Computed values

An O atom (bonded to 1 Ga and 2 Zn; to 2 Ga and 1 Zn without the defect; 3.55 Å from the defect) at interstitial H (charge -1; as a hydroxyl; nearest metals Zn at 2.3 Å, In at 2.6 Å, Zn at 2.9 Å, In at 2.9 Å and Ga at 2.9 Å) in low-density amorphous structure of InGaZnO4 at 5.53 grams per cubic centimetre was studied in r²SCAN (remark: not checked against measurements; a learned potential made the glass; metals trap two of the electrons, and in HSE06 such forms are almost never as stable as charge +1; without the cell's charged background, about 0.2 eV higher per unit of positive charge; with the core hole its sign may differ), where its O 1s binding energy shift in the initial-state approximation, relative to the O mean in the pristine film equals -0.78 eV and its initial-state O 1s core-level binding energy shift relative to the same atom in the defect-free structure equals -0.51 eV.
An O atom (bonded to 2 In and 1 Ga; 3.54 Å from the defect) at an O vacancy (charge 0; the missing O was bonded to 1 In and 2 Ga; nearest metals Ga at 2.0 Å, In at 2.0 Å, Ga at 2.7 Å, Ga at 3.2 Å and In at 3.5 Å) in amorphous oxide of In and Ga in the atomic ratio 3:1 was studied in r²SCAN (remark: not checked against measurements; a learned potential made the glass; with the core hole its sign may differ), where its O 1s binding energy shift in the initial-state approximation, relative to the O mean in the pristine film equals 0.36 eV and its initial-state O 1s core-level binding energy shift relative to the same atom in the defect-free structure equals -0.14 eV.
Within r²SCAN, an O atom (bonded to 3 Ga; 2.55 Å from the defect) at interstitial H (charge +1; as a hydroxyl; nearest metals Ga at 2.4 Å, Ga at 2.6 Å, Ga at 2.6 Å, Ga at 3.1 Å and Ga at 3.4 Å) in non-crystalline Ga2O3 (remark: not checked against measurements; a learned potential made the glass; includes a lasting rearrangement of the glass; without the cell's charged background, about 0.2 eV higher per unit of positive charge; with the core hole its sign may differ) is found to have an O 1s binding energy shift in the initial-state approximation, relative to the O mean in the pristine film of 0.17 eV and an initial-state O 1s core-level binding energy shift relative to the same atom in the defect-free structure of 0.15 eV.
Within r²SCAN, an O atom (bonded to 2 In and 1 Ga; 3.27 Å from the defect) at an O vacancy holding two H (charge 0; as two H on metals; the missing O was bonded to 4 In; nearest metals In at 2.1 Å, In at 2.2 Å, In at 2.6 Å, In at 2.6 Å and In at 3.3 Å) in amorphous 4:2:3 indium-gallium-zinc oxide (remark: not checked against measurements; a learned potential made the glass; with the core hole its sign may differ) is found to have an O 1s binding energy shift in the initial-state approximation, relative to the O mean in the pristine film of -0.20 eV and an initial-state O 1s core-level binding energy shift relative to the same atom in the defect-free structure of 0.16 eV.